Formula	Space group	Functional	Absorptive part of the interband relative permittivity at 3 eV	Absorptive part of the interband relative permittivity at 5 eV
BaRu2BP	I4mm	r2SCAN	10	5.1
tetragonal Ti5Fe4Co	#123	r2SCAN	29	11